Simulation summary

Calculations on one added water molecule (whole or as two hydroxyls) in amorphous InGaZnO4 of low density (5.24 g/cm³) (mean over sites beside voids, Fermi level at the conduction band minimum, against water vapour) with DD-PBE0 (remark: a learned potential made the glass; not checked against measurements, and a related check on crystals missed; without dispersion) yield a formation energy (charge 0, as two hydroxyls) of -1.08 eV and a formation energy (charge 0, as a whole molecule) of -0.77 eV. With LAK on r2SCAN geometries, we obtain for an O atom (bonded to 1 In, 1 Ga and 2 Zn at 1.85 to 2.39 Å) in amorphous In-Ga-Zn oxide (In:Ga:Zn = 3:1:2) (defect-free, quenched sample 3) (remark: such values missed their lab check; a learned potential made the glass) a ¹⁷O quadrupolar coupling constant C_Q of -3.56 MHz. With r2SCAN meta-GGA, we obtain for an extra Ca atom in amorphous SiO2 of ordinary density, built by bond switching (charge +1, Fermi level at mid-gap, mean over cells' lowest sites) (remark: not checked against measurements; the glass is a bond-switching model) a formation energy in the Ca-rich limit (bulk Ca reference) of -0.88 eV and a solution energy relative to an isolated Ca atom of -2.99 eV. Calculations on the RuO⁻ + H dissociation channel of electron attachment to an isolated Ru(O)H molecule with B2GP-PLYP-D3(BJ)//ωB97X-D3(BJ) (remark: not checked against measurements; spin-contaminated) yield a thermodynamic threshold (T = 0 K) of 1.51 eV. With r2SCAN meta-GGA, we obtain for the (Ti(Si) + Hᵢ) complex in β-trisilicon tetranitride (charge -1, Cs symmetry, atom: the defect's H, with 1 Ti, 2 Si and 3 N as neighbours) an Einstein frequency along the stiffest axis (all other atoms fixed) of 1696 1/cm, a single-atom vibrational frequency along the axis of intermediate stiffness with all other atoms frozen of 1616 1/cm and a single-atom vibrational frequency in the softest direction with all other atoms frozen of 1351 1/cm. Calculations on the gas-phase reaction Ru(C6H6)(chd) → Ru(chd) + C6H6 (chd: 1,3-cyclohexadiene) with CCSD(T)//PBE0-D3(BJ) (remark: not checked against measurements) yield a bond dissociation enthalpy at 298 K of 331.3 kJ/mol. With LC-ωPBE-D3(BJ)/SMD//B3LYP-D4 with no outer waters, we obtain for the binding of the HO₂⁻ anion to [Mg(H₂O)₆]²⁺ yielding [Mg(HO₂)(H₂O)₅]⁺ + H₂O in water (ligand, in any protonation state: peroxide) (remark: the same calculation in ωB97M-V/SMD missed its lab check; the method's mean absolute error on like measurements is 8.8 log units) a binding constant expressed as log10 K at 25 °C of 6.8. With GGA-PBEsol, we obtain for an Ar(Co) center in cubic CoSi₂ (cobalt disilicide) in Fm3̄m (remark: not checked against measurements) a defect formation energy relative to the lowest-energy Ar site at the Co-rich limit where a native defect becomes spontaneous of 0.00 eV, a defect formation energy relative to the lowest-energy Ar site at the Si-rich limit where a native defect becomes spontaneous of 0.00 eV and a relative formation energy of Ar (most stable site = 0) at chemical potentials midway between the two limits of 0.00 eV.